| Compound | Space group | Case | Method | Remark | Result |
|---|---|---|---|---|---|
| MoIrCu4 | F-43m | - | PET-OMAD-S (machine-learned potential) | - | lowest ω_opt(Γ) (< 0 if imaginary) 87.90 cm-1 |
| MnAg7 | I4/mmm | - | r2SCAN | doubtful: it includes the strain energy of another functional's geometry | enthalpy of formation 0.04 eV/atom |
| Hf2V2SiGe | I4mm | - | LDA | - | DOS within ~0.2 eV of E_F 0.523 states/eV per atom |
| SrHOF | P6_3mc | applied [1-100]–[11-20] shear of +3% | MVS | doubtful | harmonic mean of the directional hole effective masses 7.643 m0 |
| LuCuBi2 | P4/nmm | on the lattice of LuCuSb2 | r2SCAN | - | DOS within ~0.2 eV of E_F 0.248 states/eV per atom |
| TaTiIr10 | Pmmm | -1% biaxial strain in the (001) plane | r2SCAN | - | lattice parameter a 3.831 Å; lattice parameter b 3.837 Å; unit-cell parameter c 11.74 Å; crystal density 20.69 g/cm3; mean nearest-neighbor separation 2.703 Å; minimum first-shell distance around Ti 2.690 Å |
| UCuAs2 | P4/nmm | - | SevenNet-0 (machine-learned potential) | - | c44 26.38 GPa; Poisson's ratio ν_H in the Hill approximation 0.383; polycrystalline longitudinal sound velocity 3.766 km s⁻¹; aggregate shear-wave velocity V_S 1.640 km s⁻¹; Debye temperature (elastic) 208.4 K |
| Ga2AlB2As5 | Cm | - | r2SCAN | - | harmonic mean of the directional hole effective masses 0.207 m0 |